| Crystal | System | Method | Remark | Result |
|---|---|---|---|---|
| amorphous SiO2 with 4.1 OH per nm² | reaction MoOF4 → MoOF3* + F* at a full inhibitor layer of bis(dimethylamino)dimethylsilane (bound by SiMe2(NMe2)2 + H* → SiC4H12N* + C2H7N; 2.1 per nm²), less one molecule per cell,, 1.45 nm² cell | r2SCAN+rVV10 | not checked against measurements; one patch of a glass that a learned potential made; the reference layer relaxed to a lower form; the slab has a lower form | transition-state level, with the zero of energy at the separated reactants 0.92 eV; E<sub>TS</sub>(inhibited) − E<sub>TS</sub>(uninhibited), each at its best site 1.17 eV; energy change of reaction from isolated reactants to adsorbed products -0.87 eV |
| pristine W(110) | reaction Mo(CO)6 → Mo(CO)5* + CO* at a full inhibitor layer of benzenethiol (bound by PhSH → C6H5* + S* + ½ H2; 2.0 per nm²), 1.48 nm² cell | rev-vdW-DF2//r2SCAN+rVV10 | not checked against measurements | transition-state level, with the zero of energy at the separated reactants 0.71 eV; barrier height measured from the adsorbed state 1.15 eV; E<sub>TS</sub>(inhibited) − E<sub>TS</sub>(uninhibited), each at its best site 5.55 eV; energy change of reaction from isolated reactants to adsorbed products -1.21 eV |
| bare TiN(100) | reaction [C4H9S]* + Ru(PhEt)(Et-chd) → [C4H9S]Ru(PhEt)* + Et-chd (Ru(PhEt)(Et-chd) = (1-ethyl-1,4-cyclohexadiene)(ethylbenzene)ruthenium) at a full inhibitor layer of butanethiol (bound by BuSH → C4H9S* + ½ H2; 5.6 per nm²), less one molecule per cell,, 1.78 nm² cell | rev-vdW-DF2//r2SCAN+rVV10 | not checked against measurements; from a constrained structure, not a true saddle; its electronic state is in doubt; the reference layer relaxed to a lower form | transition-state level, with the zero of energy at the separated reactants 4.07 eV; barrier height measured from the adsorbed state 4.65 eV |
| non-crystalline Si<sub>3</sub>N<sub>4</sub> with 4.3 surface NH<sub>2</sub> and 4.3 surface NH per square nanometer | reaction N-H* + HfCl4 → N-HfCl3* + HCl at a full inhibitor layer of hexafluoroacetylacetone (enol) (bound by Hhfac + NH2* → C5HO2F6* + NH3; 1.7 per nm²), 1.16 nm² cell | r2SCAN+rVV10 | not checked against measurements; its edge-sharing tetrahedra may be unusually reactive; one patch of a glass that a learned potential made; the slab has a lower form | transition-state level, with the zero of energy at the separated reactants 0.83 eV; barrier height measured from the adsorbed state 1.73 eV; E<sub>TS</sub>(inhibited) − E<sub>TS</sub>(uninhibited), each at its best site 2.12 eV; energy change of reaction from isolated reactants to adsorbed products 0.52 eV; reaction energy including product desorption, relative to the separated reactants 0.17 eV |
| pristine Ru(0001) | reaction [C4H9S]* + Ru(C6H6)(chd) → [C4H9S]Ru(C6H6)* + chd (Ru(C6H6)(chd) = (benzene)(1,3-cyclohexadiene)ruthenium) at a full inhibitor layer of butanethiol (bound by BuSH → C4H9S* + ½ H2; 5.7 per nm²), 1.57 nm² cell | rev-vdW-DF2//r2SCAN+rVV10 | not checked against measurements; from a constrained structure, not a true saddle | transition-state level, with the zero of energy at the separated reactants 6.83 eV; barrier height measured from the adsorbed state 7.32 eV |
| a-Al<sub>2</sub>O<sub>3</sub> (7.2 OH/nm²) | reaction O-H* + Ru(tmm)(CO)3 → O-Ru(CO)3(tmm·H)* (Ru(tmm)(CO)3 = tricarbonyl(trimethylenemethane)ruthenium) at a full inhibitor layer of ethanol (bound by EtOH + OH* → C2H5O* + H2O; 5.4 per nm²), 1.11 nm² cell | rev-vdW-DF2//r2SCAN+rVV10 | not checked against measurements; from a constrained structure, not a true saddle; one patch of a glass that a learned potential made; the slab has a lower form | transition-state level, with the zero of energy at the separated reactants 4.31 eV; barrier height measured from the adsorbed state 4.78 eV; E<sub>TS</sub>(inhibited) − E<sub>TS</sub>(uninhibited), each at its best site 3.61 eV |
| Si<sub>40</sub>C<sub>44</sub>H<sub>60</sub> model of a-SiC:H at 42 at% H | reaction Si-C + HF → Si-F + H-C of one molecule with one Si-C bond, at one 1.9 Å bond picked for a low transition state, with the attacked Si bonded to 4 C, and the leaving C to 4 Si at angles of 86°, 121° and 122° to the bond | r2SCAN+rVV10 | barely checked against measurements; the glass is a bond-switching model; probably about 0.2 eV too low, to judge by coupled cluster on molecules | transition-state energy relative to the gas-phase molecule and pristine glass 0.51 eV; barrier to reaction from the molecule's energetically most favourable state beside the bond 0.94 eV |
| a-HfO<sub>2</sub> (6.7 OH/nm²) | reaction O-H* + HfCp(NMe2)3 → O-Hf(C5H5)(NMe2)2* + HNMe2 (HfCp(NMe2)3 = (cyclopentadienyl)tris(dimethylamido)hafnium) at a full inhibitor layer of butyl(dimethylamino)dimethylsilane (bound by SiMe2(nBu)(NMe2) + H* → SiC6H15* + C2H7N; 2.5 per nm²), less one molecule per cell,, 1.19 nm² cell | ωB97M-V//r2SCAN+rVV10 | not checked against measurements; one patch of a glass that a learned potential made | transition-state level, with the zero of energy at the separated reactants -0.24 eV; barrier height measured from the adsorbed state 0.86 eV; E<sub>TS</sub>(inhibited) − E<sub>TS</sub>(uninhibited), each at its best site 1.57 eV; energy change of reaction from isolated reactants to adsorbed products -1.16 eV; reaction energy including product desorption, relative to the separated reactants -1.07 eV |